Calculated properties

Formula, Symmetry, Case, Method, Result
Zn2BeO3, Imm2, Al on Zn's site, HSE06, transition level ε(+1/0) measured from the VBM 3.52 eV; transition level ε(+1/0) measured down from the CBM 0.06 eV
ordered Hf0.5Zr0.5O2, "Pc, monoclinic", "Y_Hf–Y_Hf center, an ordered alloy", r²SCAN, metastable transition level ε(0/−1) measured from the VBM 0.06 eV; metastable transition level ε(−1/−2) measured from the VBM 0.17 eV